First-principles data

compound & system & theory & remark & mean nearest-neighbor distance of Re [Å] & displacement of Re from the lattice site [Å] & mean nearest-neighbor distance of the replaced atom in the undoped host [Å] \\
\hline
Mo-site-doped 2H-MoS$_{2}$ (P63/mmc) with an atomic ratio Re/(Mo + Re) of 2% (3.7×10²⁰ cm⁻³) & bulk layered compound, periodically repeated neutral dopant, undoped r2SCAN+rVV10 lattice parameters, site symmetry -6m2 & r2SCAN+rVV10 & not checked against measurements & 2.386 & 0.00 & 2.405 \\